Within DFT-r2SCAN, La2O2Te in I4/mmm is found to have a D_calc of 6.47 g/cc, an energy above the lowest-energy combination of other phases of -219 meV per atom and an atomisation energy per atom of 6.47 eV/atom.
a (0001)-oriented C14 PrOs2 surface was studied in the study of adsorption in HSE06+D4 (starting from r²SCAN+rVV10's structures), where its ΔE_N* (HSE06+D4) equals -1.46 eV.
Within r²SCAN+rVV10, ordered Sr0.5Ca0.5HfO3 in Pmn2_1 is found to have an energy above the lowest-energy combination of other phases of 9 meV per atom.
The (011) surface of Zr2Ni5Rh in Amm2 was studied in DFT-r2SCAN, where its E_surf equals 2.27 J/m2.
Co3Pt in Pm-3m was studied in DFT-r2SCAN, where its net spin moment equals 1.59 μB per atom.
NiTeO3 in Pnma was studied in r²SCAN+U, where its calculated energy band gap equals 2.89 eV.
Within r²SCAN+rVV10, the (3-10) surface plane of CuMg3AlTe5 (copper magnesium aluminum telluride) in P1 is found to have an E_surf of 0.49 J/m2.
Cd7TlP16 in P1 was studied in r²SCANh, where its volume per atom equals 23.6 Å³/atom.